Calculated properties

SrCaMgSbAs (Cmc21) by r²SCAN+rVV10 → n(Sb 5s) per atom summed over filled states 1.8, DOS-weighted average of E − E_VBM over occupied Sb 5s states -8.48 eV, n(Sb 5p) per atom summed over filled states 4.9, DOS-weighted average of E − E_VBM over occupied Sb 5p states -1.51 eV, n(As 4s) per atom summed over filled states 1.8, DOS-weighted average of E − E_VBM over occupied As 4s states -9.94 eV
In2Sn (I4/mmm) by r²SCAN → color coordinate L* 95, a* value 0.00, CIELAB b* 0.00, CIELAB chroma C* 1
Cs2MgPu2S6 (C2/m) by r²SCAN+rVV10 → magnitude of ms(Pu) with SOC 3.81 Bohr magnetons, spin contribution to the total magnetic moment with SOC 7.72 μB per formula unit
Ra2Cu3O4Cl2 (I4/mmm) by r²SCAN+U → EFG Vzz (Cl) 1.35 ×10²¹ V/m², EFG asymmetry parameter η at the Cl site 0.00, magnitude of the Cl quadrupole coupling constant 2.67 MHz, highest zero-field quadrupole resonance frequency of the Cl nuclei 1.33 MHz
AgSc5Te8 (F-43m) by r²SCAN+rVV10 → n(Ag 4d) per atom summed over filled states 9.9, DOS-weighted average of E − E_VBM over occupied Ag 4d states -3.69 eV, n(Sc 3d) per atom summed over filled states 1.6, DOS-weighted average of E − E_VBM over occupied Sc 3d states -2.06 eV, n(Te 5s) per atom summed over filled states 1.8, DOS-weighted average of E − E_VBM over occupied Te 5s states -10.60 eV
K3WF8 (Cmc21) by r²SCAN+U → n(K 3p) per atom summed over filled states 6.0, DOS-weighted average of E − E_VBM over occupied K 3p states -11.74 eV, n(W 5d) per atom summed over filled states 2.9, DOS-weighted average of E − E_VBM over occupied W 5d states -5.67 eV, n(F 2p) per atom summed over filled states 5.6, DOS-weighted average of E − E_VBM over occupied F 2p states -4.43 eV
K2NaGaBr4 (P2/m) by r²SCAN+SOC → spin splitting of the valence band 0.00 meV, k-linear spin-splitting coefficient of the valence band 0.00 eV Å, magnitude of the conduction-band spin splitting 0.00 meV, linear spin-splitting coefficient of the conduction band 0.00 eV Å
LaPd2Ge3 (I4/mmm) by r²SCAN → volume-normalised absorption cross-section of a small spherical particle in water over 400–700 nm 19 μm²/μm³, volume-normalised absorption cross-section of a small spherical particle in water over 700–1350 nm 6.0 μm²/μm³